Computed values

Within r²SCAN, CoFe₈ (I4/mmm, no. 139) is found to have a 3d-projected local density of states at the Fermi level per eV per iron atom of 0.68 and a 3d-projected local density of states at the Fermi level per eV per cobalt atom of 0.29.

Within r²SCAN, AuCuCa₄N₂ (Amm2, no. 38) is found to have a 3d-projected local density of states at the Fermi level per eV per calcium atom of 0.049, a 3d-projected local density of states at the Fermi level per eV per copper atom of 0.021, a 5d-projected local density of states at the Fermi level per eV per gold atom of 0.011 and a 2p-projected local density of states at the Fermi level per eV per nitrogen atom of 0.065.

GaZn₂IrSc₄ (R3̄m, no. 166) was studied in r²SCAN, where its 3d-projected local density of states at the Fermi level per eV per scandium atom equals 0.70, its 5d-projected local density of states at the Fermi level per eV per iridium atom equals 0.17, its 3d-projected local density of states at the Fermi level per eV per zinc atom equals 0.015, its 4s-projected local density of states at the Fermi level per eV per gallium atom equals 0.011 and its 4p-projected local density of states at the Fermi level per eV per gallium atom equals 0.26.

Within r²SCAN, V6IrAs (Pm-3) is found to have a 3d-projected local density of states at the Fermi level per eV per vanadium atom of 1.14, a 5d-projected local density of states at the Fermi level per eV per iridium atom of 0.35, a 4s-projected local density of states at the Fermi level per eV per arsenic atom of 0.031 and a 4p-projected local density of states at the Fermi level per eV per arsenic atom of 0.16.

UY₄As₅ (I4/m, no. 87) was studied in r²SCAN, where its 4d-projected local density of states at the Fermi level per eV per yttrium atom equals 0.24, its 6d-projected local density of states at the Fermi level per eV per uranium atom equals 0.22, its 5f-projected local density of states at the Fermi level per eV per uranium atom equals 1.23, its 4s-projected local density of states at the Fermi level per eV per arsenic atom equals 0.001 and its 4p-projected local density of states at the Fermi level per eV per arsenic atom equals 0.072.

Within r²SCAN, Cu₃NiY (Cmcm, no. 63) is found to have a 4d-projected local density of states at the Fermi level per eV per yttrium atom of 0.81, a 3d-projected local density of states at the Fermi level per eV per nickel atom of 0.73 and a 3d-projected local density of states at the Fermi level per eV per copper atom of 0.13.

In₆Au₃Ca₂ (P6̄2m, no. 189) was studied in r²SCAN, where its 3d-projected local density of states at the Fermi level per eV per calcium atom equals 0.25, its 5d-projected local density of states at the Fermi level per eV per gold atom equals 0.056, its 5s-projected local density of states at the Fermi level per eV per indium atom equals 0.057 and its 5p-projected local density of states at the Fermi level per eV per indium atom equals 0.35.

GaRhGe (F4̄3m, no. 216) was studied in r²SCAN, where its 4d-projected local density of states at the Fermi level per eV per rhodium atom equals 0.63, its 4s-projected local density of states at the Fermi level per eV per gallium atom equals 0.12, its 4p-projected local density of states at the Fermi level per eV per gallium atom equals 0.30, its 4s-projected local density of states at the Fermi level per eV per germanium atom equals 0.14 and its 4p-projected local density of states at the Fermi level per eV per germanium atom equals 0.41.

Within r²SCAN, Ga₂MnNb₃C₂ (P3m1, no. 156) is found to have a 4d-projected local density of states at the Fermi level per eV per niobium atom of 0.61, a 3d-projected local density of states at the Fermi level per eV per manganese atom of 0.57, a 4s-projected local density of states at the Fermi level per eV per gallium atom of 0.007, a 4p-projected local density of states at the Fermi level per eV per gallium atom of 0.13 and a 2p-projected local density of states at the Fermi level per eV per carbon atom of 0.060.

Within r²SCAN, IrRh₃Sc₄ (I4/mmm, no. 139) is found to have a 3d-projected local density of states at the Fermi level per eV per scandium atom of 0.17, a 4d-projected local density of states at the Fermi level per eV per rhodium atom of 0.26 and a 5d-projected local density of states at the Fermi level per eV per iridium atom of 0.21.

WAlGe (F222) was studied in r²SCAN, where its 5d-projected local density of states at the Fermi level per eV per tungsten atom equals 1.01, its 3p-projected local density of states at the Fermi level per eV per aluminum atom equals 0.088, its 4s-projected local density of states at the Fermi level per eV per germanium atom equals 0.015 and its 4p-projected local density of states at the Fermi level per eV per germanium atom equals 0.11.

Within r2SCAN+rVV10, PdNa₂Br₅ (Cmcm, no. 63) is found to have a 4d-projected local density of states at the Fermi level per eV per palladium atom of 0.25 and a 4p-projected local density of states at the Fermi level per eV per bromine atom of 0.080.

Within r²SCAN, AlZn₃Zr₂ (Pmm2, no. 25) is found to have a 4d-projected local density of states at the Fermi level per eV per zirconium atom of 1.05, a 3d-projected local density of states at the Fermi level per eV per zinc atom of 0.018 and a 3p-projected local density of states at the Fermi level per eV per aluminum atom of 0.16.

YCu4Al8Si (I4/mmm) was studied in r²SCAN, where its 4d-projected local density of states at the Fermi level per eV per yttrium atom equals 0.47, its 3d-projected local density of states at the Fermi level per eV per copper atom equals 0.040, its 3p-projected local density of states at the Fermi level per eV per aluminum atom equals 0.21 and its 3p-projected local density of states at the Fermi level per eV per silicon atom equals 0.20.

CoZr₄Si (I422, no. 97) was studied in r²SCAN, where its 4d-projected local density of states at the Fermi level per eV per zirconium atom equals 0.77, its 3d-projected local density of states at the Fermi level per eV per cobalt atom equals 0.45 and its 3p-projected local density of states at the Fermi level per eV per silicon atom equals 0.10.

Ta6PtSn (Pm-3) was studied in r²SCAN, where its 5d-projected local density of states at the Fermi level per eV per tantalum atom equals 1.36, its 5d-projected local density of states at the Fermi level per eV per platinum atom equals 0.64, its 5s-projected local density of states at the Fermi level per eV per tin atom equals 0.039 and its 5p-projected local density of states at the Fermi level per eV per tin atom equals 0.26.

Pt₂CaGe₂ (C2/m, no. 12) was studied in r²SCAN, where its 3d-projected local density of states at the Fermi level per eV per calcium atom equals 0.21, its 5d-projected local density of states at the Fermi level per eV per platinum atom equals 0.21, its 4s-projected local density of states at the Fermi level per eV per germanium atom equals 0.048 and its 4p-projected local density of states at the Fermi level per eV per germanium atom equals 0.29.

NiCa₂Sr (Cmcm, no. 63) was studied in r2SCAN+rVV10, where its 4d-projected local density of states at the Fermi level per eV per strontium atom equals 0.58, its 3d-projected local density of states at the Fermi level per eV per calcium atom equals 0.34 and its 3d-projected local density of states at the Fermi level per eV per nickel atom equals 0.23.

Within r²SCAN, Y2MnAl3 (P63/mmc) is found to have a 4d-projected local density of states at the Fermi level per eV per yttrium atom of 0.86, a 3d-projected local density of states at the Fermi level per eV per manganese atom of 0.61 and a 3p-projected local density of states at the Fermi level per eV per aluminum atom of 0.23.

Al₄AuCu₃Y₂ (P4̄m2, no. 115) was studied in r²SCAN, where its 4d-projected local density of states at the Fermi level per eV per yttrium atom equals 0.87, its 3d-projected local density of states at the Fermi level per eV per copper atom equals 0.098, its 5d-projected local density of states at the Fermi level per eV per gold atom equals 0.11 and its 3p-projected local density of states at the Fermi level per eV per aluminum atom equals 0.39.

Cu₂CsSe₂ (I4/mmm, no. 139) was studied in r²SCAN, where its 3d-projected local density of states at the Fermi level per eV per copper atom equals 0.52 and its 4p-projected local density of states at the Fermi level per eV per selenium atom equals 0.73.

Within r²SCAN, PtCaN (P4₂/mmc, no. 131) is found to have a 3d-projected local density of states at the Fermi level per eV per calcium atom of 0.15, a 5d-projected local density of states at the Fermi level per eV per platinum atom of 0.34 and a 2p-projected local density of states at the Fermi level per eV per nitrogen atom of 0.31.

AlCu₄Sr₂Si₃ (P4̄m2, no. 115) was studied in r²SCAN, where its 4d-projected local density of states at the Fermi level per eV per strontium atom equals 0.44, its 3d-projected local density of states at the Fermi level per eV per copper atom equals 0.14, its 3p-projected local density of states at the Fermi level per eV per aluminum atom equals 0.42 and its 3p-projected local density of states at the Fermi level per eV per silicon atom equals 0.53.

Ir₂CsAs₂ (I4/mmm, no. 139) was studied in r²SCAN, where its 5d-projected local density of states at the Fermi level per eV per iridium atom equals 0.25, its 4s-projected local density of states at the Fermi level per eV per arsenic atom equals 0.007 and its 4p-projected local density of states at the Fermi level per eV per arsenic atom equals 0.26.

In₂Zn₂Au₃ (C2/m, no. 12) was studied in r²SCAN, where its 5d-projected local density of states at the Fermi level per eV per gold atom equals 0.074, its 3d-projected local density of states at the Fermi level per eV per zinc atom equals 0.006, its 5s-projected local density of states at the Fermi level per eV per indium atom equals 0.13 and its 5p-projected local density of states at the Fermi level per eV per indium atom equals 0.36.

Within r²SCAN, Cu2AlSe3 (Cc) is found to have a 3d-projected local density of states at the Fermi level per eV per copper atom of 0.63, a 3p-projected local density of states at the Fermi level per eV per aluminum atom of 0.049 and a 4p-projected local density of states at the Fermi level per eV per selenium atom of 0.57.

In14SnBi (P4/mmm) was studied in r²SCAN, where its 5s-projected local density of states at the Fermi level per eV per indium atom equals 0.14, its 5p-projected local density of states at the Fermi level per eV per indium atom equals 0.27, its 5s-projected local density of states at the Fermi level per eV per tin atom equals 0.083, its 5p-projected local density of states at the Fermi level per eV per tin atom equals 0.44, its 6s-projected local density of states at the Fermi level per eV per bismuth atom equals 0.036 and its 6p-projected local density of states at the Fermi level per eV per bismuth atom equals 0.47.

PdNiLa₂Sb₂ (P6̄m2, no. 187) was studied in r²SCAN, where its 5d-projected local density of states at the Fermi level per eV per lanthanum atom equals 0.49, its 4f-projected local density of states at the Fermi level per eV per lanthanum atom equals 0.032, its 3d-projected local density of states at the Fermi level per eV per nickel atom equals 0.079, its 4d-projected local density of states at the Fermi level per eV per palladium atom equals 0.063, its 5s-projected local density of states at the Fermi level per eV per antimony atom equals 0.001 and its 5p-projected local density of states at the Fermi level per eV per antimony atom equals 0.080.

Within r²SCAN, Ga₂ZnNiSr₂ (Ibam, no. 72) is found to have a 4d-projected local density of states at the Fermi level per eV per strontium atom of 0.60, a 3d-projected local density of states at the Fermi level per eV per nickel atom of 0.81, a 3d-projected local density of states at the Fermi level per eV per zinc atom of 0.014, a 4s-projected local density of states at the Fermi level per eV per gallium atom of 0.030 and a 4p-projected local density of states at the Fermi level per eV per gallium atom of 0.66.

Within r²SCAN, Ga₈Zn (I4/mmm, no. 139) is found to have a 3d-projected local density of states at the Fermi level per eV per zinc atom of 0.010, a 4s-projected local density of states at the Fermi level per eV per gallium atom of 0.11 and a 4p-projected local density of states at the Fermi level per eV per gallium atom of 0.27.

InCe₂Ge₂ (P4/mbm, no. 127) was studied in r²SCAN, where its 5d-projected local density of states at the Fermi level per eV per cerium atom equals 0.47, its 4f-projected local density of states at the Fermi level per eV per cerium atom equals 0.55, its 5s-projected local density of states at the Fermi level per eV per indium atom equals 0.16, its 5p-projected local density of states at the Fermi level per eV per indium atom equals 0.15, its 4s-projected local density of states at the Fermi level per eV per germanium atom equals 0.039 and its 4p-projected local density of states at the Fermi level per eV per germanium atom equals 0.15.

PtY₃Si₃ (C2/m, no. 12) was studied in r²SCAN, where its 4d-projected local density of states at the Fermi level per eV per yttrium atom equals 0.79, its 5d-projected local density of states at the Fermi level per eV per platinum atom equals 0.26 and its 3p-projected local density of states at the Fermi level per eV per silicon atom equals 0.26.